crystal, space group, case, method, average screening contribution to the Rh 3d5/2 shift [eV]
Rh2AlSi2, P-3m1, element: Rh, r²SCAN, 0.53
B2 MgRh, -, element: Rh, r²SCAN, 0.33